Simulation summary

We ran GGA-PBEsol on Ce2CN2O2 in P-3m1, trigonal and found that its density of states within about 0.2 eV of the Fermi level is 1.726 states/eV per atom, its spin polarisation near the Fermi level is 96.59 % and its largest spin moment on one atom is 0.893 μB.
When LiCu4In in F-43m, cubic is calculated with r²SCAN, the density of states within about 0.2 eV of the Fermi level is 0.418 states/eV per atom.
When Ti2MnPt2CuIn2 in P-4m2, tetragonal (in the unit cell of Ti2MnPt2CuAl2) is calculated with HSEsol, the density of states within about 0.2 eV of the Fermi level is 0.130 states/eV per atom.
When Ce2S2Cl5 in Cmmm is calculated with GGA-PBEsol, the density of states within about 0.2 eV of the Fermi level is 0.991 states/eV per atom, the spin polarisation near the Fermi level is -62.56 % and the largest spin moment on one atom is 0.233 μB.
We ran r²SCAN on SrPbBi2 in P4/mmm, tetragonal and found that its density of states within about 0.2 eV of the Fermi level is 0.530 states/eV per atom and its mean Fermi velocity is 7.376 10⁵ m/s.
When AuIn2 in Fm-3m, cubic ([111] axis strained uniaxially by -1.5%) is calculated with HSE, the density of states within about 0.2 eV of the Fermi level is 0.304 states/eV per atom and the mean Fermi velocity is 13.62 10⁵ m/s.
We ran r2SCAN+rVV10 on NbCoCu4 in F-43m, cubic (remark: doubtful: the average over energy may be far from the value at the Fermi level itself, and can even change the other way) and found that its density of states within about 0.2 eV of the Fermi level is 0.374 states/eV per atom.
We ran HSE on Zr2RuPt3Si4 in P-4m2, tetragonal (at 15 gigapascals) and found that its density of states within about 0.2 eV of the Fermi level is 0.247 states/eV per atom.
When Hf6AlGaP in P-6, hexagonal is calculated with GGA-PBEsol, the density of states within about 0.2 eV of the Fermi level is 0.734 states/eV per atom.
When Sr2Mn4PbSi3 in Amm2, orthorhombic is calculated with HSEsol, the density of states within about 0.2 eV of the Fermi level is 0.323 states/eV per atom, the spin polarisation near the Fermi level is 9.94 % and the largest spin moment on one atom is 3.785 μB.
We ran AM05 on Cr7Si in Pm-3, cubic and found that its density of states within about 0.2 eV of the Fermi level is 0.919 states/eV per atom.
When Zr2CoSi2 in C2/m, monoclinic ([001] axis strained uniaxially by +1.5%) is calculated with OFR2, the density of states within about 0.2 eV of the Fermi level is 0.714 states/eV per atom.
We ran HSE12s on WRu2Pt in Amm2, orthorhombic (under biaxial strain of -3% in the (001) plane) and found that its density of states within about 0.2 eV of the Fermi level is 0.429 states/eV per atom.
When Hf2Ti4NiSb in Pm, monoclinic (under biaxial strain of -0.8% in the (100) plane) is calculated with GGA-PBEsol, the density of states within about 0.2 eV of the Fermi level is 0.932 states/eV per atom, the energy relative to the unstrained cell is 1.711 meV/atom and the mean in-plane stress, positive in tension is -2.102 GPa.
When Ti6AuIn in Pm-3, cubic (at 1.5 gigapascals) is calculated with AM05 (remark: doubtful: the average over energy may be far from the value at the Fermi level itself, and can even change the other way), the density of states within about 0.2 eV of the Fermi level is 0.988 states/eV per atom.
When TaTi3C2Ge2 in Pmm2, orthorhombic (under uniaxial strain of +1.6% in the [001] direction, other dimensions fixed) is calculated with r²SCAN (remark: doubtful: the average over energy may be far from the value at the Fermi level itself, and can even change the other way), the density of states within about 0.2 eV of the Fermi level is 0.528 states/eV per atom.
When AsO2 in I4_1/amd, tetragonal is calculated with WC, the density of states within about 0.2 eV of the Fermi level is 0.311 states/eV per atom.
When NdPd2Sn2 in I4/mmm (-3% uniaxial strain along [100], other dimensions held) is calculated with PBEsol+SOC (remark: doubtful), the density of states within about 0.2 eV of the Fermi level is 1.932 states/eV per atom.
We ran HSE on Zr2NiPd in Pmc2_1, orthorhombic and found that its density of states within about 0.2 eV of the Fermi level is 0.423 states/eV per atom.
We ran MS0 on Pd2Ge3 in P6_3/mmc, hexagonal and found that its density of states within about 0.2 eV of the Fermi level is 0.316 states/eV per atom.
When Ag8Cu in P-3m1, trigonal is calculated with SG4, the density of states within about 0.2 eV of the Fermi level is 0.267 states/eV per atom.
When Zr2CoNi3Ge3 in Amm2 (+1% biaxial strain in the (001) plane) is calculated with r2SCAN+SOC, the density of states within about 0.2 eV of the Fermi level is 0.650 states/eV per atom, the energy relative to the unstrained cell is 2.924 meV/atom and the mean in-plane stress, positive in tension is 3.304 GPa.
When TiTaNiCu2 in P4/nmm (-3.6% biaxial strain in the (110) plane, other dimensions held) is calculated with DFT-LDA, the density of states within about 0.2 eV of the Fermi level is 0.515 states/eV per atom.
We ran SG4 on MoIr2Co in Cmcm (+1.5% biaxial strain in the (001) plane) and found that its density of states within about 0.2 eV of the Fermi level is 0.879 states/eV per atom, its energy relative to the unstrained cell is 11.65 meV/atom and its mean in-plane stress, positive in tension is 9.155 GPa.
We ran OFR2 on Ag4CuIn5 in P3m1 and found that its density of states within about 0.2 eV of the Fermi level is 0.349 states/eV per atom.
When TaPtS4 in P2/m, monoclinic is calculated with r²SCAN, the density of states within about 0.2 eV of the Fermi level is 0.530 states/eV per atom.
We ran r2SCAN+rVV10 on Al2B2N3P in R3m and found that its density of states within about 0.2 eV of the Fermi level is 0.061 states/eV per atom.
We ran GGA-PBEsol on Mg2Au2AsSb in P3m1, trigonal and found that its density of states within about 0.2 eV of the Fermi level is 0.222 states/eV per atom.
When PbSi3C2Ge2 in P-4m2, tetragonal is calculated with mTASK, the density of states within about 0.2 eV of the Fermi level is 0.146 states/eV per atom.
When FeNi5 in Cmmm is calculated with r2SCAN+rVV10, the density of states within about 0.2 eV of the Fermi level is 0.696 states/eV per atom, the spin polarisation near the Fermi level is -58.10 % and the largest spin moment on one atom is 3.088 μB.
We ran DFT-LDA on RuCuAl4 in C2/m, monoclinic and found that its density of states within about 0.2 eV of the Fermi level is 0.215 states/eV per atom.
We ran GGA-PBEsol on Co5Ni4 in I4/mmm, tetragonal (applied [001]–[110] shear of +1.5%) and found that its density of states within about 0.2 eV of the Fermi level is 1.023 states/eV per atom, its spin polarisation near the Fermi level is -69.99 %, its largest spin moment on one atom is 1.637 μB, its energy relative to the unstrained cell is 1.253 meV/atom and its shear stress is 2.569 GPa.